1. RbBaScSi3O9 (P2_1/c, No. 14), Rb on the Ba site (Rb_Ba): r2SCAN with HSE06 band edges (remark: further charges may be stable) number of unpaired electrons in the 0 charge state 1, number of unpaired electrons in the -1 charge state 0.00
2. ilmenite zinc metastannate, Zn on the Sn site (Zn_Sn): r2SCAN with HSE06 band edges number of unpaired electrons in the +2 charge state 0.00, number of unpaired electrons in the 0 charge state 2, number of unpaired electrons in the -1 charge state 1, number of unpaired electrons in the -2 charge state 0.00
3. Y11Sn10 (I4/mmm, No. 139), single Sn ↔ Y site swap, charge: 0: DFT-r2SCAN formation energy of a close antisite pair 1.00 eV
4. orthorhombic copper niobate: DFT-r2SCAN magnetic moment per atom 0.00 Bohr magnetons per atom
5. Hf3SiN(100) surface (Cmcm, No. 63), Hf3SiN-terminated, with Hf3SiN beneath: DFT-r2SCAN half the trace of the surface stress tensor (tensile positive) 1.8 N/m
6. YMoC2 (Pnma), (101) surface, ending in Y over C and Y: DFT-r2SCAN E_surf 1.64 J/m²
7. rutile germanium dioxide, H-Sb pair (H_i–Sb_Ge): DFT-r2SCAN pairing energy for Sb_Ge (q = +1) + H_i (q = +1) ⇌ (Sb_Ge-H_i) (q = +2) (> 0 is attractive) -0.51 eV
8. rhombohedral lithium tantalate, interstitial F diffusion, q=-1: CCSD(T) embedded in RPA+ (remark: this method missed its lab check) E_m (3D) 0.57 eV
9. LiMg2RuH7 (P6_3/mmc, No. 194), Li on the Mg site (Li_Mg), chemical potential limit: equilibrium with host decomposition phases: r2SCAN with HSE06 band edges ΔE_f(q = +3) with the Fermi energy at the VBM -4.89 eV, ΔE_f(q = +1) with the Fermi energy at the VBM -1.32 eV, ΔE_f(q = -1) with the Fermi energy at the VBM 3.59 eV
10. Sc2TeS2 (Immm): r2SCAN+rVV10 with HSE06 band edges p-type limit of E_F − E_V 0.43 eV, depth of the n-type pinning level below E_C -0.24 eV
11. Hf3SnO8 (P2), Pm on Hf's site, site 1c at 0.5 0.5 0: r2SCAN with HSE06 band edges number of unpaired electrons outside 4f shells in charge state +3 0.00, number of unpaired electrons outside 4f shells in charge state 0 1, number of unpaired electrons outside 4f shells in charge state -1 0.00
12. Sc4Pd2AuZn(0001) surface (R-3m, No. 166), Au-terminated, with Sc beneath and, on the other side, Sc-terminated, with Pd beneath: DFT-r2SCAN surface energy averaged over both terminations 1.37 J/m², mean tensile surface stress τ (in-plane average) 1.7 N/m
13. CsTbZnSe3 (Cmcm, No. 63), Mg substitutional on Tb (Mg_Tb): r2SCAN+rVV10 with HSE06 band edges (remark: further charges may be stable) PL FWHM (300 K, electron capture, initial charge 0) 0.53 eV
14. lanthanum zinc titanate (La2ZnTiO6) (P2_1/c, No. 14), Nb substitutional on Ti (Nb_Ti): r2SCAN with HSE06 band edges (remark: further charges may be stable) emission FWHM at 300 K for hole capture in charge state 0 0.64 eV
15. cristobalite-like germanium diselenide (I-42d, No. 122), N substitutional on Se (N_Se), Δμ at the growth limit of lowest defect ΔH_f: r2SCAN+rVV10 with HSE06 band edges (remark: further charges may be stable) ΔE_f(q = +1) with the Fermi energy at the VBM 3.07 eV, ΔE_f(q = 0) with the Fermi energy at the VBM 3.02 eV, ΔE_f(q = -1) with the Fermi energy at the VBM 3.57 eV
16. NaFe(SO4)F·2H2O(100) surface (P2_1/m, No. 11), terminated by 2 H, with Na beneath, from the bulk band edges: DFT-HSE06 ionization potential 5.49 eV
17. Nb2Ir2GaSb (I-42d), Sb vacancy, in the growth that favours it most: r2SCAN with HSE06 band edges ΔE_f(q = +1) with the Fermi energy at the VBM 3.31 eV, ΔE_f(q = 0) with the Fermi energy at the VBM 3.81 eV, ΔE_f(q = -3) with the Fermi energy at the VBM 6.93 eV
18. Ba2CaB6O12(10-110) surface (R-3c, No. 167), O-terminated, with O and O beneath: DFT-r2SCAN offset of occupied surface levels above the VB edge 0.87 eV, half the trace of the surface stress tensor (tensile positive) 0.1 N/m
19. HoPdGa(100) surface (Pnma, No. 62), Ho-terminated, with Ga beneath: DFT-r2SCAN E_surf 1.43 J/m²
20. stannite-type Cu2CdSnTe4(110) surface, CdSnTe2-terminated, with Cu2Te2 beneath: r2SCAN+rVV10 work function φ 5.13 eV
21. Zn4CoO5 (P3m1), (10-10) surface, ending in Zn5O5 over Zn3Co2O5, from the bulk band edges: r2SCAN+U conduction band minimum below the vacuum level 4.85 eV
22. enargite-type copper selenophosphate(100) surface, terminated by a half layer of Cu2Se2, with CuPSe2 beneath: DFT-r2SCAN displacement of surface selenium atoms away from the middle of the slab -0.43 angstrom, displacement of surface copper atoms away from the middle of the slab -2.24 angstrom
23. Y3AgO6(001) surface (P-1, No. 2), terminated by a half layer of Ag, with O beneath, from the bulk band edges: DFT-r2SCAN conduction band minimum below the vacuum level 4.78 eV
24. diamond cubic Si (Fd-3m), Ga on Si's site next to N on Si's site: DFT-r2SCAN lowest total energy found for defects 3.85 Å apart minus that of the nearest pair in the 0 charge state 0.84 eV, lowest total energy found for defects 4.52 Å apart minus that of the nearest pair in the 0 charge state 1.02 eV, lowest total energy found for defects 5.45 Å apart minus that of the nearest pair in the 0 charge state 1.02 eV